Within HSE06 hybrid DFT, Nb3MoRu2 (space group Cmmm) (remark: without LO-TO splitting) is found to have an ω_max(Γ) of 260 cm-1.
Ni3PtN (space group Pm-3m) was studied in MACE-MPA-0 (machine-learned potential), where its bulk modulus B equals 219 GPa.
Within DFT (PBEsol), Pb3SnS4 (space group C2/m) ((001) plane strained biaxially by -1.5%) (remark: doubtful: differences from other cells or methods may come from unequal k-meshes, smearings or other settings) is found to have a frequency of the lowest Γ-point optical mode (negative values denote imaginary frequencies) of 51.30 cm-1.
Within r2SCAN+D3(BJ), MoW2N6 (space group C222) is found to have a frequency of the lowest Γ-point optical mode (negative values denote imaginary frequencies) of -27.19 cm-1.
Within HSE06 hybrid DFT, Sr2MgSb2 (space group Cmc21) (-2.4% strain along the [001] axis, no transverse cell relaxation) is found to have a computed energy gap of 1.29 eV.
Within rVV10, Te4Sb3AsI4 (space group Cm) is found to have a frequency of the lowest Γ-point optical mode (negative values denote imaginary frequencies) of 36.81 cm-1.
Within DFT (PBEsol), BaSrGa4S4Se4 (space group C222) (at 4 GPa) is found to have an atomic volume of 23.3 Å^3/atom.
PbHg2ZnTe4 (space group R3m) (same cell size and shape as CdHg2ZnTe4) was studied in CAM-B3LYP+SOC, where its computed lowest direct bandgap equals 2.874 eV.
Sc4P3N (space group Pm-3m) was studied in HSE06 hybrid DFT, where its Θ_D (elastic) equals 625.1 K.
NaIn3 (space group I4/mmm) was studied in r2SCAN meta-GGA, where its formation energy from the elements equals -0.14 eV/atom.
Cs4Na4PoTe3 (space group I4mm) was studied in r2SCAN+SOC (remark: doubtful: it includes the strain energy of another functional's geometry), where its mixing energy relative to CsNaPo and CsNaTe in the P4/nmm structure equals 1.606 meV/atom.
Within DFT (PBEsol), antiperovskite Sc3BPb is found to have a bulk modulus B of 85 GPa.
ordered TaHfGe0.5Si0.5 (space group P4mm) was studied in PET-MAD-S 1.6 (machine-learned potential), where its bulk modulus B equals 154 GPa.
Within HSE06 hybrid DFT, ordered In0.75Ga0.25P0.75Sb0.25 (space group Pmm2) is found to have an atomic volume of 26.2 Å^3/atom.
Mg2SrWO6 (space group C2/m) was studied in DFT (PBEsol), where its atomic volume equals 13.3 Å^3/atom.
LaFClI (space group R3m) ((0001) plane strained biaxially by +0.75%) was studied in rVV10, where its strain-induced change in total energy equals 1.156 meV/atom and its half-trace of the in-plane stress tensor (compression negative) equals 0.880 GPa.